Simulation summary

## O-site Cl dopant in amorphous InGaZnO (In/Ga/Zn = 2/1/1), O site coordinated by one Ga (1.87 Å), two Zn (2.00, 2.09 Å) and one In (2.06 Å) in the pristine host, Fermi level at CBM, relative to ½Cl₂ and ½O₂
DD-PBE0 results
remark: a learned potential made the glass; not checked against measurements; one site in one model; may include the glass's own relaxation
defect formation energy, q = +1: 2.76 eV
defect formation energy, q = -1: 3.33 eV

## F-for-O substitution in amorphous In-Zn oxide with 2 In to every 1 Zn, mean over 3 sites with 2 In around the defect's anion, Fermi level at the conduction band minimum, against ½F2 and ½O2
HSE06 hybrid DFT results
remark: a learned potential made the glass; not checked against measurements; some sites trap no further electrons
defect formation energy, q = +1: -1.41 eV

## N-for-O substitution in amorphous Ga-Zn oxide with 1 Ga to every 1 Zn, parent site O, CN = 4: Ga 1.89 Å, Zn 1.94 Å, Zn 1.97 Å, Zn 2.05 Å, Fermi level: CBM, references: ½N₂, ½O₂
DD-PBE0 results
remark: a learned potential made the glass; not checked against measurements, and a related check on crystals missed; one site in one model
defect formation energy, q = +1: 6.80 eV
defect formation energy, q = -1: 2.65 eV

## N₂_i molecule in a-In-Ga-Zn-O at an In:Ga:Zn atomic ratio of 5:1:3, mean for sites next to voids, Fermi energy at the conduction band edge, with respect to gaseous N₂
HSE06 hybrid DFT results
remark: a learned potential made the glass; not checked against measurements; without dispersion
defect formation energy, q = 0: 1.56 eV

## RuO(MeCp) adsorbed on Ru(0001)
RPBE//rev-vdW-DF2 results
remark: the same calculation in rev-vdW-DF2 missed its lab check
ΔE_form (ref. Ru(s), CH₄(g), H₂O(g), H₂(g)): 7.28 eV

## surface-bound Al(C₂H₅)Br on aluminum-terminated Al₃Ti(110)
optB88-vdW//rev-vdW-DF2 results
remark: the same calculation in rev-vdW-DF2 missed its lab check
ΔE_form (ref. Al(s), HBr(g), CH₄(g), H₂(g)): -1.16 eV

## CH₂CH/NiSi(010) (Ni/Si-terminated, axis convention b < a < c)
rev-vdW-DF2 results
remark: this method missed its lab check
ΔE_form (ref. CH₄(g) and H₂(g)): 1.34 eV

## CHCHCHC/t-MoSi₂(112) (Si-terminated)
optB88-vdW//rev-vdW-DF2 results
remark: the same calculation in rev-vdW-DF2 missed its lab check
ΔE_form (ref. CH₄(g) and H₂(g)): 4.28 eV

## O-site F dopant in a-InGaZnO₄, for EF at the conduction band minimum and ½F₂ and ½O₂ reservoirs, at the oxygen site formerly bound to gallium at 1.83 and 1.85 Å and zinc at 1.96 Å
HISS results
remark: a learned potential made the glass; not checked against measurements; one site in one model; the ion has left its site, so it's more like an interstitial near a neutral vacancy
defect formation energy, q = -1: 0.83 eV

## Ti(NH2)CpCl adsorbed on N/Ti-terminated TiN(100)
optB88-vdW//rev-vdW-DF2 results
remark: the same calculation in rev-vdW-DF2 missed its lab check
formation energy referenced to solid Ti and gas-phase CH₄, HCl, NH₃ and H₂: 0.45 eV

## chain-C6 adsorbed on Rh(211), chain-C6: a chain of bare carbon atoms
r2SCAN+rVV10//rev-vdW-DF2 results
remark: the same calculation in rev-vdW-DF2 missed its lab check; the slab's lower magnetic state isn't used
ΔE_form (ref. CH₄(g) and H₂(g)): 9.45 eV

## CH₂CHC(O)CCHC* on Mo(110)
r2SCAN+rVV10//rev-vdW-DF2 results
remark: the same calculation in rev-vdW-DF2 missed its lab check
formation energy relative to CH₄(g), H₂O(g) and H₂(g): 5.07 eV